1. W2IrPt [Pmm2], -2.25% biaxial strain in the (100) plane: optB88-vdW density of states within about 0.2 eV of the Fermi level 0.551 states/eV per atom, mean Fermi velocity 4.876 10⁵ m/s, energy relative to the unstrained cell 31.63 meV/atom, mean in-plane stress, positive in tension -15.24 GPa
2. rhombohedral SrTiNi₂Sb₂ [R3m]: GGA-PBEsol density of states within about 0.2 eV of the Fermi level 0.286 states/eV per atom
3. orthorhombic Ta₂NbSi₆ [C222], biaxially strained by -2% in the (001) plane: rSCAN density of states within about 0.2 eV of the Fermi level 0.340 states/eV per atom
4. Hf4Si3Ge [Cmmm]: GGA-PBE density of states within about 0.2 eV of the Fermi level 0.458 states/eV per atom